Computed values

## aqueous conversion of [Ge(H2PO4)2(OH)3]⁻ (trigonal bipyramidal, singlet, ligand bound by 2 phosphoryl O, protonated at phosphoryl O ×4) to [Ge(HPO4)(H2PO4)(OH)2]⁻ (tetrahedral, singlet, ligand bound by 2 phosphoryl O, protonated at phosphoryl O ×3), balanced by liquid water; ligand, in any protonation state: phosphate
r²SCAN-D4/SMD//B3LYP-D4 with no outer waters results
remark: not checked against measurements
standard Gibbs free energy change at 25 °C: -4.5 kJ mol⁻¹

## aqueous conversion of [Ti(C6H6O7)(OH)(H2O)2]⁺ (distorted octahedral, singlet, ligand bound by 1 alcohol O and 2 carboxyl O, protonated at carboxyl O ×2) to [Ti(C6H7O7)(OH)2(H2O)2]⁺ (octahedral, singlet, ligand bound by 1 alcohol OH and 1 carboxyl O, protonated at carboxyl O ×2 and coordinated alcohol O), balanced by liquid water; ligand, in any protonation state: citrate
LC-ωPBE-D3(BJ)/SMD//B3LYP-D4 with no outer waters results
remark: not checked against measurements
standard Gibbs free energy change at 25 °C: 19.3 kJ mol⁻¹

## the aqueous conversion of [Cu(C3H4N2)2(OH)(H2O)2]⁺ (square pyramidal, doublet, ligand bound by 2 ring N, protonated at ring N ×2) to [Cu(C3H3N2)(C3H4N2)(H2O)3]⁺ (square pyramidal, doublet, ligand bound by 2 ring N, protonated at ring N), balanced by liquid water; ligand, in any protonation state: pyrazole
PBE0-D3(BJ)/SMD//B3LYP-D4 with no outer waters results
remark: not checked against measurements
standard Gibbs free energy change at 25 °C: 5.4 kJ mol⁻¹

## aqueous conversion of [WO(C2H4NO2)(OH)2(H2O)] (octahedral, doublet, ligand bound by 1 amine N and 1 carboxyl O) to [WO(C2H5NO2)(OH)3] (trigonal bipyramidal, doublet, ligand bound by 1 carboxyl O, protonated at amine N), balanced by liquid water; ligand, in any protonation state: glycinate
ωB97M-V/SMD//B3LYP-D4 with 12 explicit outer waters and a learned potential's vibrations results
remark: not checked against measurements; unsure by about 10 kJ/mol
standard Gibbs free energy change at 25 °C: 18.0 kJ mol⁻¹

## aqueous conversion of [Zn(C6H12NO4)(H2O)2]⁺ (distorted octahedral, singlet, ligand bound by 2 alcohol OH, 1 amine N and 1 carboxyl O, protonated at coordinated alcohol O ×2) to [Zn(C6H12NO4)(H2O)3]⁺ (octahedral, singlet, ligand bound by 1 alcohol OH, 1 amine N and 1 carboxyl O, protonated at alcohol O and coordinated alcohol O), balanced by liquid water; ligand, in any protonation state: bicinate
PBE0-D3(BJ)/SMD//B3LYP-D4 with no outer waters results
remark: not checked against measurements
standard Gibbs free energy change at 25 °C: 20.7 kJ mol⁻¹

## aqueous conversion of [Fe(C3H3O4)(H2O)5]⁺ (octahedral, quintet, ligand bound by 1 carboxyl O, protonated at carboxyl O) to [Fe(C3H3O4)(H2O)3]⁺ (trigonal bipyramidal, quintet, ligand bound by 2 carboxyl O, protonated at carboxyl O), balanced by liquid water; ligand, in any protonation state: malonate
LC-ωPBE-D3(BJ)/SMD//B3LYP-D4 with no outer waters results
remark: not checked against measurements
standard Gibbs free energy change at 25 °C: 0.0 kJ mol⁻¹

## the aqueous conversion of [Sb(H3SiO4)2(OH)(H2O)] (seesaw, singlet, ligand bound by 2 O, protonated at O ×6) to [Sb(H3SiO4)2(OH)(H2O)2] (square pyramidal, singlet, ligand bound by 2 O, protonated at O ×6), balanced by liquid water; ligand, in any protonation state: silicate
r²SCAN-D4/SMD//B3LYP-D4 with no outer waters results
remark: not checked against measurements
standard Gibbs free energy change at 25 °C: 14.3 kJ mol⁻¹

## aqueous conversion of [Sn(NH2OH)(OH)(H2O)2]⁺ (distorted seesaw, singlet, ligand bound by 1 O on N, protonated at amine N) to [Sn(NH2OH)(OH)(H2O)2]⁺ (seesaw, singlet, ligand bound by 1 amine N, protonated at O on N), ligand, in any protonation state: hydroxylamine
PBE0-D3(BJ)/SMD//B3LYP-D4 with no outer waters results
remark: not checked against measurements
standard Gibbs free energy change at 25 °C: 1.5 kJ mol⁻¹